Calculated properties

β-BW [No. 63], ε_[010] = +2.4%, uniaxial | optB88-vdW | minimum optical phonon frequency ω_min at the Γ point (imaginary modes negative): 133.8 cm-1
Ge5Pb [No. 8] | SOGGA | average volume per atom: 25.3 A^3/atom